First-principles data

Formula & Symmetry & Functional & Result \\
\hline
FeYSrO₄ & P4/nmm, tetragonal & r2SCAN+U & volume 12.9 Å3/atom \\
MnSnF6 & Fm-3m & r2SCAN+U & E_form -2.84 eV per atom \\
Ag₂KBS₃ & P1̄, triclinic & r2SCAN+rVV10 & crystal density 3.93 g/cm^3; cohesive energy (E_coh) 3.81 eV per atom \\
Mn₂Ag₃F₇ & Cm, monoclinic & r2SCAN+U & calculated minimum direct energy gap 1.24 eV \\